crystal, system, method, remark, quadrupole interaction constant C_Q of the ⁷¹Ga nucleus [MHz], η (EFG)
amorphous-phase InGaZnO4, "Ga atom (bonded to 4 O at 1.81 to 1.91 Å), defect-free, quenched sample 1", r2SCAN meta-GGA, such values missed their lab check; a learned potential made the glass, 13.0, 0.83